Computed values

compound & symmetry & functional & result \\
\hline
Ba2MgIn3 & Cm & r2SCAN & mean Bader basin volume (Ba) 31.1 Å³; mean Bader basin volume (Mg) 13.3 Å³; mean Bader basin volume (In) 41.0 Å³ \\
Ba8RhAgAu2 & P2/m & r2SCAN & mean Bader basin volume (Ba) 44.4 Å³; mean Bader basin volume (Rh) 48.5 Å³; mean Bader basin volume (Ag) 56.4 Å³; mean Bader basin volume (Au) 55.5 Å³ \\
CaAgZn & Pnma & r2SCAN & mean Bader basin volume (Ca) 14.9 Å³; mean Bader basin volume (Ag) 28.5 Å³; mean Bader basin volume (Zn) 21.9 Å³ \\
monoclinic Li$_2$Ni$_2$PdO$_6$ & No. 12 & r2SCAN+U & mean Bader basin volume (Li) 3.0 Å³; mean Bader basin volume (Ni) 7.6 Å³; mean Bader basin volume (Pd) 10.8 Å³; mean Bader basin volume (O) 12.4 Å³ \\
orthorhombic SrAuGa$_2$Al & No. 44 & r2SCAN & mean Bader basin volume (Sr) 18.7 Å³; mean Bader basin volume (Au) 30.9 Å³; mean Bader basin volume (Ga) 21.4 Å³; mean Bader basin volume (Al) 12.3 Å³ \\
tetragonal YAu$_4$Zn$_2$ & No. 139 & r2SCAN & mean Bader basin volume (Y) 14.7 Å³; mean Bader basin volume (Au) 21.7 Å³; mean Bader basin volume (Zn) 12.4 Å³ \\
rhombohedral Rb$_3$TaTeSe$_3$ & No. 160 & r2SCAN+rVV10 & mean Bader basin volume (Rb) 29.9 Å³; mean Bader basin volume (Ta) 16.9 Å³; mean Bader basin volume (Te) 52.0 Å³; mean Bader basin volume (Se) 44.0 Å³ \\
Ca3Ga2Sb4 & Pnnm & r2SCAN+rVV10 & mean Bader basin volume (Ca) 15.1 Å³; mean Bader basin volume (Ga) 20.4 Å³; mean Bader basin volume (Sb) 43.0 Å³ \\
orthorhombic LaRh$_2$Al$_{10}$ & No. 63 & r2SCAN & mean Bader basin volume (La) 21.2 Å³; mean Bader basin volume (Rh) 32.4 Å³; mean Bader basin volume (Al) 12.8 Å³ \\
Mo3Cr & Fm-3m & r2SCAN & mean Bader basin volume (Mo) 15.8 Å³; mean Bader basin volume (Cr) 11.6 Å³ \\
tetragonal NaNpW$_2$O$_8$ & No. 82 & r2SCAN+U & mean Bader basin volume (Na) 8.4 Å³; mean Bader basin volume (Np) 17.9 Å³; mean Bader basin volume (W) 10.0 Å³; mean Bader basin volume (O) 14.5 Å³ \\
orthorhombic Mg$_5$ZrAu$_6$ & No. 71 & r2SCAN & mean Bader basin volume (Mg) 5.8 Å³; mean Bader basin volume (Zr) 13.4 Å³; mean Bader basin volume (Au) 29.1 Å³ \\